Compound	Space group	System	Functional	Calculated minimum direct band gap [eV]
Li4GeO4 (lithium orthogermanate)	P-1	+2% biaxial strain in the (001) plane	PBE0@PBE	6.655
AgBiClN	R3m	-	HSE06@PBE	2.121